intermetallic Mg2PdIn [F-43m] was studied in G₀W₀@r²SCAN, where its lifetime of electrons at 2 eV by G0W0 equals 17.6 fs, its inelastic mean free path of electrons at 2 eV by G0W0 equals 17.0 nm, its inelastic mean free path of electrons at 5 eV by G0W0 equals 3.12 nm, its lifetime of holes at 2 eV by G0W0 equals 11.6 fs and its inelastic mean free path of holes at 2 eV by G0W0 equals 7.6 nm. intermetallic Tb3CuGa3 [C2/m] was studied in r²SCAN, where its phonon-limited resistivity at 300 K along the best direction in r2SCAN equals 53.21 μΩ cm. Within r²SCAN, Li2GeS3 [Cmc2_1] is found to have a density of 2.47 g/cm³, an energy above competing phases of -20 meV/atom and a cohesive energy of 3.68 eV/atom. a (102)-oriented intermetallic MnCo2Ga3 surface [P4/mmm] was studied in r²SCAN, where its work function equals 4.46 eV. the magnesium tin oxide Mg2Sn3O8 [P6_3mc] was studied in r²SCAN, where its formation energy equals -2.15 eV per atom. Within HSE06, MgZn4Te5 [P3m1] is found to have a calculated least direct gap of 2.23 eV. Hg2CdSe2S [Imm2] was studied in HSE06, where its calculated least direct gap equals 0.49 eV. intermetallic LaIrCu [Imma] was studied in r²SCAN, where its shear modulus equals 38 GPa and its Young's modulus equals 103 GPa.